When KNa₂Au₃AsP (R3m) is calculated with HSE06, the orientationally averaged effective hole mass (harmonic average) is 0.264 m_e and the ΔH_mix relative to KNa₂Au₃As₂ (R3̄m) and KNa₂Au₃P₂ (R3̄m) is 0.538 meV atom⁻¹. When Ba₂SeH₂ (P3̄m1) is calculated with LDA, the orientationally averaged effective hole mass (harmonic average) is 0.571 m_e. When BiSbSeTe₂ (Cm) is calculated with vdW-DF (remark: doubtful: the gap is so narrow that the bands may be inverted), the orientationally averaged effective hole mass (harmonic average) is 0.132 m_e. We ran PBEsol+D3 on In2BP3 (I-4m2) and found that its orientationally averaged effective hole mass (harmonic average) is 0.163 m_e. When an atomically thin sheet of BSe (Fmm2) (1L) is calculated with revTPSS, the orientationally averaged effective hole mass (harmonic average) is 0.216 m_e. We ran EV93 on Rb₂Li₂PbO₄ (C2/m) and found that its orientationally averaged effective hole mass (harmonic average) is 2.345 m_e. When NaSbSeS (P2/m) is calculated with PBEsol (remark: doubtful), the orientationally averaged effective hole mass (harmonic average) is 0.786 m_e. When Rb₆BiAsS₈ (P4̄3m) is calculated with r²SCAN (remark: doubtful), the orientationally averaged effective hole mass (harmonic average) is 2.828 m_e. When Cs₂NiCl₅ (I4mm) is calculated with LDA, the orientationally averaged effective hole mass (harmonic average) is 2.134 m_e and the maximum local spin moment is 0.653 Bohr magnetons. We ran r2SCAN+D3(BJ) on an atomically thin sheet of HgTeCl (P1̄) (thickness of 4 layers) and found that its orientationally averaged effective hole mass (harmonic average) is 0.253 m_e. When LaAuO (P4/nmm) is calculated with r2SCAN+D3(BJ)-ATM, the orientationally averaged effective hole mass (harmonic average) is 0.538 m_e. We ran r²SCAN on Ga₆P₅Sb (Cm) and found that its orientationally averaged effective hole mass (harmonic average) is 0.208 m_e. When a sheet of SnAu2F8 (P-1) (1 layer) is calculated with r2SCAN+D3(BJ) (remark: doubtful), the orientationally averaged effective hole mass (harmonic average) is 6.269 m_e. We ran PBEsol on AcScTeO₆ (P312) and found that its orientationally averaged effective hole mass (harmonic average) is 1.650 m_e, its modulus of rigidity (Hill average) is 51.23 GPa, its modulus of elasticity (Hill average) is 135.3 GPa, its C11 is 222.4 GPa and its C12 is 111.2 GPa. When Sr₂SiF₈ (C2/m) is calculated with PBEsol (remark: doubtful), the orientationally averaged effective hole mass (harmonic average) is 2.558 m_e. We ran r²SCAN on CsAg₂Cl₃ (Cmcm) (remark: doubtful) and found that its orientationally averaged effective hole mass (harmonic average) is 2.077 m_e. We ran HSE06 on NaCu3ZrSe2S2 (Cmm2) and found that its orientationally averaged effective hole mass (harmonic average) is 0.726 m_e. When ZrSnO₄ (I4₁md) is calculated with PBEsol, the orientationally averaged effective hole mass (harmonic average) is 1.763 m_e and the ΔH_mix relative to SnO₂ (P42/mnm) and ZrO₂ (P42/mnm) is 36.59 meV atom⁻¹. We ran LDA on an atomically thin sheet of SnGeSb₄Te₈ (C2/m) (1L) and found that its orientationally averaged effective hole mass (harmonic average) is 0.422 m_e. We ran r2SCAN+SOC on CsRbTe3 (Cmc21) (remark: doubtful) and found that its orientationally averaged effective hole mass (harmonic average) is 1.467 m_e. We ran PBEsol on Cu₂ZnBr₄ (I4̄2m) and found that its orientationally averaged effective hole mass (harmonic average) is 0.872 m_e, its modulus of rigidity (Hill average) is 11.36 GPa, its modulus of elasticity (Hill average) is 29.34 GPa, its C11 is 31.92 GPa and its C12 is 17.55 GPa. When Lu₂ZrTiO₇ (Imma) is calculated with r²SCAN, the orientationally averaged effective hole mass (harmonic average) is 1.131 m_e and the median photon energy hν for optical transitions is 8.236 eV. We ran HSE06 on LiMnCl3 (R-3) (remark: doubtful) and found that its orientationally averaged effective hole mass (harmonic average) is 1.986 m_e. We ran HISS on K₂AgAuSeS (Cm) and found that its orientationally averaged effective hole mass (harmonic average) is 0.776 m_e and its ΔH_mix relative to K₂AgAuS₂ (P6̄m2) and K₂AgAuSe₂ (P6̄m2) is 3.639 meV atom⁻¹. When Mg₂Sn₂GeO₈ (C2) is calculated with HSE06 (remark: doubtful), the orientationally averaged effective hole mass (harmonic average) is 2.616 m_e. When CsPbIBr₂ (Pmn2₁) is calculated with PBEsol (remark: doubtful), the orientationally averaged effective hole mass (harmonic average) is 1.482 m_e. We ran r2SCAN+D3(BJ) on a sheet of CaO4Cl2 (Ccce) (2 layers) (remark: doubtful) and found that its orientationally averaged effective hole mass (harmonic average) is 5.313 m_e. When an atomically thin sheet of SbSeO (C2) (thickness of 3 layers) is calculated with rVV10 (remark: doubtful), the orientationally averaged effective hole mass (harmonic average) is 0.393 m_e. When InGaS₃ (Cc) is calculated with TPSS (remark: doubtful), the orientationally averaged effective hole mass (harmonic average) is 0.955 m_e. When SrZrAs₂O₈ (C2/m) is calculated with PBEsol (remark: doubtful), the orientationally averaged effective hole mass (harmonic average) is 4.242 m_e. We ran LDA on an atomically thin sheet of Hf₂S₃Se (Pm) (1L) and found that its orientationally averaged effective hole mass (harmonic average) is 0.210 m_e. When Cu₂SiSe₃ (Cmc2₁) is calculated with PBEsol, the orientationally averaged effective hole mass (harmonic average) is 0.603 m_e.